DFT-r2SCAN predicts that the (010) surface of NbRuP in Pnma (5.6 Å film) has a surface energy of 2.64 J/m².

DFT-r2SCAN predicts that Cu8Au7V in C2/m, No. 12 (distant pair) (remark: doubtful) has an interaction energy of the pair (negative for attraction) of -0.071 eV.